Al2Sr3As4 in C2/c | r2SCAN+rVV10 | calculated density 4.27 g/cm3 | energy above the lowest-energy combination of other phases -42 meV atom⁻¹ | cohesive energy (E_coh) 4.01 eV/atom [observed: density = 4.259 g/cm³ (monoclinic, 200 K, from X-ray cell)]
InCoHf2 in C2/m | r²SCAN | calculated density 11.44 g/cm3 | energy above the lowest-energy combination of other phases 52 meV atom⁻¹ | cohesive energy (E_coh) 5.25 eV/atom | DOS at EF 0.76 per eV per atom
ScAsO3 in R3c | r²SCAN | calculated density 4.47 g/cm3 | energy above the lowest-energy combination of other phases 251 meV atom⁻¹ | cohesive energy (E_coh) 5.39 eV/atom
Tl2S3 in Cc | r2SCAN+rVV10 | calculated density 6.50 g/cm3 | energy above the lowest-energy combination of other phases 8 meV atom⁻¹ | cohesive energy (E_coh) 3.05 eV/atom